Simulation summary

formula; case; method; intrinsic hole–polar-phonon scattering rate at 900 K [per ps]; thermoelectric power from AMSET for 10¹⁹ holes/cm³ at 900 K [μV/K]
CdI2-type SnSe₂; temperature: 900, bands: hse06, carriers: holes, doping: 19; AMSET without the carriers' screening of phonons (r²SCAN's bands fitted to HSE06's, with spin-orbit coupling); 250.3; 521